Computed values

formula & space group & case & theory & remark & result \\
\hline
baddeleyite (zirconium oxide) & - & Cl replacing O neighboring Si replacing Zr, charge 0, spin 1/2, on the O site with 3 Zr at a mean 2.09 Å, about C1 symmetry, nucleus: Zr with 7 O at 2.05 to 2.32 Å, 5.65 Å from the atom with the most spin & r²SCAN on HSE06 geometries & not checked against measurements; this charge is never the stable one & C$_Q$(⁹¹Zr) -25.6 MHz \\
ordered Hf$_{0.5}$Zr$_{0.5}$O$_2$ & Pc & C replacing O neighboring Sc replacing Hf, polar orthorhombic phase, Hf and Zr in alternate (001) planes, charge 0, spin 1/2, on the O site with 2 Hf and 1 Zr at a mean 2.11 Å, about C1 symmetry, nucleus: Zr with 6 O at 2.04 to 2.34 Å and 1 C at 2.36 Å, 2.36 Å from the atom with the most spin & HSE06 & this charge is never the stable one & C$_Q$(⁹¹Zr) -39.7 MHz; quadrupolar asymmetry parameter η$_Q$ 0.84; atomic spin population (Voronoi partitioning) 0.070 electrons; s-orbital spin population in the atom's PAW sphere 0.015 electrons; N$_p$↑ − N$_p$↓ in the atom's PAW sphere 0.005 electrons; d contribution to the site's PAW-sphere spin magnetisation 0.042 electrons \\